Calculated properties

Sr2YZn6 (P6/mmm) was studied in r2SCAN, where its average Bader charge of Sr equals 1.33 e, its average Bader charge of Y equals 1.65 e and its average Bader charge of Zn equals -0.72 e.

strontium palladium fluoride (Sr<sub>2</sub>PdF<sub>6</sub>) (Cmce, no. 64) was studied in r2SCAN, where its average Bader charge of Sr equals 1.73 e, its average Bader charge of Pd equals 1.15 e and its average Bader charge of F equals -0.77 e.

NiRbIO<sub>6</sub> (P312, no. 149) was studied in r2SCAN, where its average Bader charge of Rb equals 0.92 e, its average Bader charge of Ni equals 1.57 e, its average Bader charge of I equals 3.57 e and its average Bader charge of O equals -1.01 e.

Within r2SCAN, niobium nickel boride (Nb<sub>2</sub>NiB<sub>3</sub>) (Fmmm, no. 69) is found to have an average Bader charge of Nb of 1.52 e, an average Bader charge of Ni of -0.86 e and an average Bader charge of B of -0.72 e.

the Ba-In-Bi compound Ba<sub>2</sub>In<sub>3</sub>Bi<sub>4</sub> (Cmce, no. 64) was studied in r2SCAN+rVV10, where its average Bader charge of Ba equals 1.26 e, its average Bader charge of In equals 0.13 e and its average Bader charge of Bi equals -0.73 e.

CoRh4CuGa2 (P4/mmm) was studied in r2SCAN, where its average Bader charge of Co equals 0.52 e, its average Bader charge of Rh equals -0.50 e, its average Bader charge of Cu equals 0.22 e and its average Bader charge of Ga equals 0.62 e.

Within r2SCAN, the Sr-Pd-Pt-Ga compound SrPdPt<sub>2</sub>Ga<sub>2</sub> (P-3m1, no. 164) is found to have an average Bader charge of Sr of 1.43 e, an average Bader charge of Pd of -0.20 e, an average Bader charge of Pt of -1.19 e and an average Bader charge of Ga of 0.57 e.

Cs3Cm(PO4)2 (P-3m1) was studied in r2SCAN, where its average Bader charge of Cs equals 0.87 e, its mean net atomic charge of curium from Bader analysis equals 2.26 e, its average Bader charge of P equals 3.85 e and its average Bader charge of O equals -1.57 e.